Relaxed structures from a DFT study of interstitial H at the Ga core of the perfect 60° dislocation in GaAs (F-43m)

They can include metastable forms and reference structures, such as a clean host or a free molecule. Learned potentials proposed many of the starting structures, and made any amorphous part.

The defect in the dipole's cell (As288Ga288H, charge +1), relaxed in r2SCAN:
577
Lattice="18.9511 -19.7375 -0.8986 22.6495 19.7375 0.508 0 0 16.0337" pbc="T T T"
Ga 25.226 -2.856 -0.067
As 22.955 -3.717 -0.018
Ga 18.327 -2.88 -0.009
Ga 23.173 -6.18 0.133
As 16.095 -3.756 0.083
As 30.336 -3.437 0.138
As 20.652 -16.859 0.214
Ga 23.031 -16.028 0.209
As 23.192 -13.56 0.238
As 25.604 -10.28 0.23
Ga 20.927 -9.457 0.222
As 20.869 -6.996 0.161
As 27.947 -6.934 0.19
Ga 16.267 -6.196 0.223
Ga 16.134 -16.03 0.274
As 16.28 -13.578 0.331
Ga 25.555 -12.773 0.252
Ga 18.584 -12.741 0.269
As 18.624 -10.286 0.268
Ga 27.95 -9.46 0.269
Ga 30.275 -6.013 0.281
Ga 14.071 -9.48 0.389
As 14.012 -7.059 0.393
Ga 11.645 -3.019 0.419
As 11.139 -0.644 0.387
As 11.788 -10.288 0.516
Ga 32.946 -2.697 0.528
Ga 9.477 -6.37 0.625
As 7.164 -7.05 0.73
As 9.472 -3.989 0.748
As 40.437 -0.434 0.67
As 33.529 -0.29 0.739
Ga 35.949 0.46 0.701
As 36.469 2.879 0.844
Ga 5.175 -2.857 0.88
Ga 32.142 3.976 1.013
Ga 34.449 7.046 0.966
As 5.714 -0.442 1.077
Ga 8.138 0.327 1.07
Ga 1.209 0.443 1.053
As 8.825 2.741 1.14
As 29.902 3.12 1.145
As 32.134 6.362 1.065
As 11.316 5.998 1.25
Ga 27.563 7.079 1.242
Ga 29.817 10.282 1.169
Ga 11.356 3.444 1.263
Ga 13.651 6.916 1.327
As 13.661 9.44 1.278
As 27.524 9.497 1.262
Ga 25.336 13.589 1.345
Ga 25.433 3.756 1.407
As 18.404 6.153 1.407
As 25.312 6.197 1.353
Ga 20.708 6.984 1.403
As 20.67 9.445 1.38
Ga 16.005 10.267 1.355
Ga 22.975 10.283 1.355
As 23.031 12.739 1.387
As 16.071 12.759 1.364
Ga 18.433 13.557 1.406
As 25.508 16.04 1.426
As 14.442 -0.547 1.539
As 16.249 2.833 1.458
As 23.202 2.87 1.494
Ga 18.548 3.687 1.485
As 18.636 16.021 1.469
Ga 21.012 16.867 1.473
Ga 28.567 -2.617 1.566
As 21.348 -0.438 1.736
As 28.203 -0.218 1.677
Ga 16.668 0.385 1.661
Ga 23.594 0.435 1.704
As 19.508 -3.718 2.02
As 26.455 -3.689 2.005
Ga 21.776 -2.876 1.976
Ga 30.295 0.9 2.017
Ga 14.929 -2.931 2.07
Ga 19.546 -16.021 2.227
Ga 22.043 -12.737 2.243
As 22.092 -10.271 2.23
Ga 24.421 -9.463 2.225
As 17.42 -7.016 2.228
As 24.383 -6.983 2.16
Ga 19.695 -6.173 2.157
Ga 26.718 -6.176 2.172
As 17.209 -16.879 2.265
As 19.714 -13.564 2.266
As 29.12 -10.323 2.294
Ga 17.484 -9.461 2.278
As 31.488 -6.893 2.309
Ga 15.184 -12.73 2.35
As 15.2 -10.296 2.378
Ga 12.871 -6.265 2.415
As 12.748 -3.853 2.402
Ga 10.642 -9.52 2.543
Ga 33.87 -6.128 2.466
As 34.046 -3.639 2.534
As 10.615 -7.123 2.602
Ga 36.486 -2.855 2.582
As 36.987 -0.426 2.697
Ga 39.372 0.426 2.685
Ga 6.077 -6.208 2.759
Ga 8.462 -3.097 2.794
Ga 32.588 0.72 2.791
As 6.16 -3.778 2.859
Ga 35.464 3.788 2.87
As 35.541 6.21 2.949
As 33.168 3.082 2.988
As 9.05 -0.73 3.096
As 2.278 -0.415 3.051
Ga 4.656 0.435 3.08
As 5.21 2.863 3.11
Ga 7.657 3.616 3.139
Ga 30.999 7.119 3.093
H 30.085 -3.081 3.17
Ga 28.764 3.91 3.171
As 7.762 6.109 3.162
As 28.719 6.315 3.229
Ga 10.141 6.881 3.234
As 30.967 9.518 3.15
As 12.666 2.702 3.305
Ga 12.491 10.304 3.261
Ga 26.395 10.308 3.282
As 26.428 12.742 3.333
Ga 13.142 0.231 3.421
As 26.595 2.929 3.417
Ga 14.984 3.632 3.42
As 14.878 6.119 3.354
As 21.88 6.164 3.411
Ga 17.205 6.964 3.398
Ga 24.158 7.013 3.362
As 17.182 9.442 3.367
As 24.113 9.46 3.351
Ga 19.511 10.264 3.385
As 19.577 12.729 3.406
Ga 21.907 13.566 3.401
Ga 24.442 16.89 3.445
As 19.759 2.86 3.514
Ga 22.03 3.71 3.487
As 22.107 16.023 3.467
As 17.892 -0.446 3.712
Ga 20.147 0.415 3.703
Ga 27.006 0.514 3.715
As 24.797 -0.419 3.76
As 23 -3.71 4.011
Ga 18.327 -2.879 4.002
Ga 25.286 -2.839 4.028
Ga 23.178 -6.175 4.15
As 16.095 -3.756 4.092
As 20.653 -16.859 4.223
Ga 23.032 -16.027 4.218
As 23.193 -13.559 4.247
As 25.609 -10.278 4.24
Ga 20.929 -9.454 4.232
As 20.873 -6.992 4.17
As 27.967 -6.923 4.218
Ga 16.267 -6.195 4.232
Ga 16.135 -16.031 4.283
As 16.281 -13.578 4.34
Ga 25.557 -12.772 4.261
Ga 18.585 -12.74 4.277
As 18.626 -10.285 4.277
Ga 27.955 -9.453 4.28
Ga 30.348 -6.114 4.336
Ga 14.072 -9.48 4.398
As 14.012 -7.059 4.401
Ga 11.643 -3.019 4.427
As 11.137 -0.644 4.395
As 11.788 -10.288 4.524
As 30.592 -3.575 4.538
Ga 9.476 -6.37 4.633
Ga 33.052 -2.736 4.597
As 7.163 -7.05 4.738
As 40.439 -0.434 4.681
Ga 35.942 0.458 4.715
As 9.471 -3.989 4.756
As 33.529 -0.3 4.765
Ga 5.174 -2.857 4.889
As 36.47 2.876 4.855
Ga 32.141 3.975 5.025
Ga 34.449 7.046 4.974
As 5.713 -0.442 5.086
Ga 8.138 0.327 5.078
Ga 1.21 0.444 5.062
As 8.825 2.741 5.148
As 32.135 6.362 5.073
As 29.904 3.118 5.157
Ga 29.816 10.282 5.177
Ga 11.356 3.444 5.272
As 11.316 5.997 5.259
Ga 13.651 6.915 5.335
Ga 27.562 7.079 5.251
As 13.66 9.438 5.29
As 27.524 9.497 5.269
Ga 25.438 3.752 5.418
As 18.403 6.153 5.416
As 25.313 6.194 5.36
Ga 20.708 6.985 5.411
As 20.67 9.445 5.389
Ga 16.005 10.264 5.364
Ga 22.974 10.284 5.363
As 23.031 12.739 5.395
As 16.075 12.755 5.374
Ga 18.437 13.558 5.415
Ga 25.335 13.589 5.354
As 25.508 16.04 5.434
As 14.442 -0.546 5.547
As 16.248 2.833 5.466
As 23.205 2.868 5.505
Ga 18.548 3.687 5.494
As 18.641 16.022 5.483
Ga 21.014 16.867 5.483
As 21.353 -0.439 5.747
As 28.287 -0.351 5.747
Ga 16.668 0.385 5.669
Ga 23.602 0.432 5.734
As 19.512 -3.718 6.027
Ga 21.782 -2.878 5.987
As 26.603 -3.659 6.05
Ga 14.928 -2.93 6.078
Ga 30.28 0.913 6.071
Ga 19.546 -16.021 6.236
As 22.095 -10.268 6.238
Ga 24.425 -9.457 6.234
As 17.421 -7.014 6.236
As 24.39 -6.978 6.167
Ga 19.697 -6.172 6.166
Ga 26.716 -6.144 6.195
Ga 28.929 -2.746 6.197
As 17.209 -16.879 6.274
As 19.715 -13.563 6.274
Ga 22.044 -12.735 6.251
As 29.121 -10.326 6.306
Ga 17.486 -9.46 6.286
Ga 15.186 -12.727 6.359
As 15.202 -10.294 6.386
As 31.508 -6.939 6.37
Ga 12.871 -6.265 6.423
As 12.747 -3.853 6.41
Ga 33.884 -6.144 6.486
Ga 10.642 -9.52 6.551
As 10.615 -7.123 6.61
As 34.101 -3.659 6.592
Ga 36.513 -2.861 6.615
As 36.99 -0.427 6.709
Ga 39.371 0.426 6.696
Ga 6.076 -6.208 6.767
Ga 8.461 -3.097 6.802
Ga 32.578 0.738 6.811
As 6.159 -3.778 6.868
Ga 35.469 3.794 6.879
As 33.176 3.092 6.997
As 35.544 6.214 6.957
As 9.049 -0.73 7.104
As 2.278 -0.415 7.061
Ga 4.656 0.435 7.089
As 5.21 2.862 7.119
Ga 7.656 3.616 7.147
Ga 30.999 7.119 7.101
Ga 28.761 3.912 7.177
As 7.761 6.108 7.172
As 28.719 6.316 7.238
Ga 10.139 6.88 7.243
As 30.967 9.518 7.158
As 12.665 2.702 7.314
Ga 12.5 10.277 7.291
Ga 26.395 10.308 7.29
As 26.427 12.742 7.341
Ga 13.141 0.231 7.429
As 26.598 2.917 7.42
Ga 14.983 3.632 7.428
As 14.877 6.119 7.364
As 21.88 6.164 7.419
Ga 17.204 6.964 7.407
Ga 24.158 7.012 7.368
As 17.181 9.442 7.377
As 24.113 9.459 7.359
Ga 19.51 10.264 7.394
As 19.577 12.729 7.417
Ga 21.907 13.567 7.41
As 19.759 2.86 7.522
Ga 22.03 3.71 7.494
As 22.107 16.024 7.479
Ga 24.442 16.891 7.455
As 17.891 -0.446 7.72
Ga 20.147 0.414 7.71
Ga 27.04 0.501 7.707
As 24.82 -0.43 7.767
As 23.01 -3.708 8.015
Ga 18.328 -2.879 8.008
Ga 25.311 -2.865 8.013
As 16.095 -3.756 8.099
As 20.652 -16.859 8.232
Ga 23.032 -16.027 8.227
As 25.608 -10.277 8.248
Ga 20.929 -9.453 8.24
As 20.874 -6.992 8.177
As 27.958 -6.925 8.223
Ga 16.267 -6.195 8.239
Ga 23.178 -6.172 8.154
As 30.344 -3.44 8.232
Ga 16.133 -16.032 8.291
As 16.28 -13.579 8.348
As 23.193 -13.559 8.255
Ga 25.556 -12.77 8.27
Ga 18.585 -12.74 8.286
As 18.626 -10.285 8.285
Ga 27.953 -9.449 8.289
Ga 30.298 -6.006 8.309
Ga 14.072 -9.479 8.406
As 14.012 -7.058 8.409
Ga 11.642 -3.019 8.434
As 11.137 -0.644 8.403
As 11.788 -10.287 8.532
Ga 32.901 -2.729 8.54
Ga 9.476 -6.37 8.641
As 7.163 -7.05 8.746
As 40.44 -0.434 8.692
Ga 35.929 0.453 8.722
As 9.47 -3.989 8.764
As 33.513 -0.31 8.767
Ga 5.175 -2.857 8.898
As 36.468 2.873 8.862
Ga 32.14 3.976 9.032
Ga 34.448 7.046 8.982
As 5.714 -0.442 9.095
Ga 8.138 0.327 9.087
Ga 1.21 0.444 9.072
As 32.134 6.363 9.081
As 8.824 2.74 9.157
As 29.904 3.114 9.161
Ga 29.816 10.282 9.185
Ga 11.355 3.443 9.281
As 11.316 5.996 9.268
Ga 27.561 7.08 9.259
As 13.667 9.424 9.312
As 27.523 9.497 9.278
Ga 25.439 3.749 9.416
As 18.402 6.153 9.424
As 25.312 6.192 9.366
Ga 13.653 6.906 9.351
Ga 20.707 6.985 9.418
As 20.669 9.446 9.397
Ga 16.009 10.259 9.378
Ga 22.973 10.286 9.37
As 16.079 12.748 9.396
As 23.03 12.74 9.404
Ga 18.439 13.553 9.429
Ga 25.335 13.59 9.363
As 25.508 16.04 9.444
As 16.246 2.834 9.474
As 23.205 2.865 9.509
Ga 18.546 3.688 9.501
As 18.656 16.016 9.508
Ga 21.023 16.866 9.501
As 14.439 -0.546 9.554
As 21.355 -0.438 9.75
Ga 16.665 0.386 9.675
Ga 23.608 0.428 9.727
As 28.275 -0.355 9.763
As 19.512 -3.717 10.032
Ga 21.783 -2.878 9.986
As 26.596 -3.657 10.061
Ga 14.926 -2.931 10.084
Ga 28.936 -2.767 10.142
Ga 30.269 0.907 10.079
Ga 19.545 -16.021 10.244
As 22.094 -10.269 10.246
Ga 24.422 -9.456 10.241
As 17.42 -7.015 10.243
As 24.386 -6.978 10.174
Ga 19.695 -6.171 10.172
Ga 26.71 -6.138 10.198
As 17.207 -16.88 10.282
As 19.714 -13.563 10.282
Ga 22.043 -12.735 10.26
As 29.119 -10.321 10.312
Ga 17.485 -9.46 10.294
As 31.48 -6.891 10.34
Ga 15.185 -12.728 10.366
As 15.201 -10.294 10.395
Ga 12.871 -6.265 10.431
As 12.745 -3.853 10.417
Ga 33.858 -6.124 10.486
As 34.023 -3.638 10.55
Ga 10.642 -9.52 10.559
As 10.615 -7.123 10.618
Ga 36.465 -2.858 10.603
As 36.979 -0.429 10.715
Ga 39.365 0.425 10.703
Ga 6.077 -6.208 10.775
Ga 8.462 -3.097 10.811
Ga 32.569 0.736 10.81
As 6.161 -3.778 10.876
Ga 35.467 3.793 10.885
As 33.175 3.089 11.003
As 35.543 6.214 10.965
As 9.05 -0.73 11.113
As 2.28 -0.415 11.07
Ga 4.657 0.435 11.098
As 5.21 2.863 11.127
Ga 30.998 7.12 11.108
Ga 7.657 3.617 11.156
Ga 28.759 3.911 11.18
As 7.762 6.11 11.18
As 28.719 6.315 11.245
As 30.966 9.519 11.167
As 12.666 2.701 11.322
Ga 10.14 6.883 11.251
Ga 12.488 10.31 11.284
Ga 26.395 10.308 11.298
As 26.428 12.742 11.35
Ga 13.142 0.231 11.438
As 26.593 2.925 11.425
Ga 14.985 3.63 11.439
As 14.88 6.115 11.377
As 21.879 6.164 11.425
Ga 17.205 6.962 11.418
Ga 24.155 7.017 11.37
As 17.184 9.439 11.39
As 24.112 9.462 11.365
Ga 19.512 10.262 11.405
As 19.579 12.727 11.43
Ga 21.908 13.565 11.421
As 19.757 2.861 11.527
Ga 22.028 3.71 11.495
As 22.113 16.021 11.494
Ga 24.446 16.89 11.467
As 17.887 -0.446 11.724
Ga 20.142 0.415 11.709
Ga 27.028 0.51 11.7
As 24.811 -0.426 11.771
As 22.998 -3.709 12.02
Ga 18.321 -2.88 12.01
Ga 25.295 -2.863 12.005
As 16.091 -3.757 12.105
As 20.652 -16.859 12.24
Ga 23.032 -16.027 12.235
Ga 20.927 -9.455 12.247
As 20.87 -6.994 12.184
As 27.955 -6.922 12.227
Ga 16.266 -6.196 12.247
Ga 23.172 -6.172 12.158
As 30.335 -3.435 12.205
Ga 16.131 -16.032 12.299
As 23.192 -13.559 12.263
Ga 25.556 -12.77 12.278
Ga 18.584 -12.741 12.294
As 18.624 -10.286 12.293
As 25.607 -10.277 12.255
Ga 27.951 -9.446 12.295
Ga 30.294 -5.996 12.306
As 16.279 -13.58 12.356
Ga 14.071 -9.48 12.414
As 14.012 -7.059 12.417
Ga 11.644 -3.019 12.444
As 11.138 -0.644 12.412
As 11.787 -10.287 12.54
Ga 32.882 -2.726 12.539
Ga 9.477 -6.37 12.65
As 40.437 -0.435 12.696
Ga 35.923 0.453 12.728
As 7.164 -7.049 12.755
As 9.471 -3.989 12.773
As 33.505 -0.309 12.771
Ga 5.178 -2.857 12.907
As 36.466 2.873 12.869
Ga 32.141 3.977 13.036
Ga 34.448 7.046 12.99
As 5.715 -0.441 13.103
Ga 8.139 0.328 13.095
Ga 1.209 0.443 13.079
As 32.134 6.363 13.089
As 8.825 2.741 13.165
As 29.904 3.115 13.166
Ga 29.817 10.282 13.194
Ga 11.356 3.444 13.289
As 11.316 5.998 13.275
Ga 27.563 7.08 13.266
As 13.658 9.443 13.308
As 27.524 9.498 13.286
Ga 25.426 3.768 13.41
As 18.405 6.151 13.434
As 25.308 6.205 13.37
Ga 13.65 6.918 13.355
Ga 20.709 6.983 13.427
As 20.672 9.443 13.407
Ga 16.003 10.269 13.383
Ga 22.976 10.282 13.38
As 23.033 12.737 13.414
As 16.065 12.76 13.394
Ga 18.428 13.557 13.434
Ga 25.337 13.589 13.372
As 16.249 2.832 13.484
As 23.199 2.871 13.513
Ga 18.548 3.686 13.51
As 18.628 16.021 13.499
As 25.512 16.039 13.454
Ga 21.007 16.867 13.502
As 14.441 -0.547 13.564
Ga 16.668 0.384 13.685
Ga 23.588 0.433 13.719
As 21.341 -0.437 13.753
As 28.26 -0.338 13.758
As 19.496 -3.721 14.036
Ga 21.759 -2.878 13.98
As 26.57 -3.658 14.056
Ga 14.929 -2.931 14.094
Ga 28.903 -2.756 14.086
Ga 30.263 0.91 14.089
Ga 24.421 -9.46 14.248
As 24.38 -6.981 14.179
Ga 19.694 -6.174 14.18
Ga 26.7 -6.141 14.195
As 17.207 -16.88 14.29
Ga 19.545 -16.022 14.252
As 19.713 -13.564 14.291
Ga 22.042 -12.737 14.268
As 22.092 -10.27 14.254
As 29.119 -10.323 14.317
Ga 17.484 -9.461 14.302
As 17.418 -7.016 14.252
As 31.474 -6.884 14.345
Ga 15.185 -12.728 14.375
As 15.2 -10.295 14.403
Ga 12.872 -6.265 14.44
As 12.748 -3.853 14.427
Ga 33.854 -6.125 14.495
Ga 10.643 -9.52 14.568
As 10.616 -7.123 14.627
As 34.015 -3.637 14.551
Ga 36.465 -2.857 14.61
As 36.983 -0.429 14.717
Ga 39.368 0.425 14.709
Ga 6.078 -6.208 14.784
Ga 8.464 -3.097 14.82
Ga 32.568 0.74 14.813
As 6.162 -3.778 14.886
Ga 35.467 3.793 14.892
As 33.172 3.091 15.01
As 35.542 6.213 14.973
As 9.051 -0.73 15.122
As 2.278 -0.415 15.077
Ga 4.657 0.435 15.105
As 5.21 2.863 15.135
Ga 31 7.12 15.117
Ga 7.657 3.616 15.164
Ga 28.765 3.914 15.185
As 7.761 6.109 15.187
As 30.967 9.519 15.176
As 12.666 2.702 15.331
As 28.72 6.318 15.253
Ga 10.14 6.882 15.259
Ga 12.486 10.314 15.291
Ga 26.396 10.307 15.307
Ga 13.143 0.231 15.447
As 26.579 2.966 15.42
Ga 14.985 3.632 15.445
As 14.878 6.12 15.38
As 21.88 6.164 15.436
Ga 17.205 6.965 15.424
Ga 24.158 7.012 15.385
As 17.181 9.443 15.393
As 24.114 9.459 15.377
Ga 19.511 10.263 15.411
As 19.576 12.729 15.432
As 26.429 12.741 15.359
Ga 21.906 13.565 15.426
As 19.76 2.86 15.539
Ga 22.03 3.71 15.506
As 22.106 16.022 15.493
Ga 24.442 16.89 15.471
Ga 26.976 0.566 15.65
As 17.89 -0.447 15.737
Ga 20.144 0.414 15.722
As 24.786 -0.416 15.766
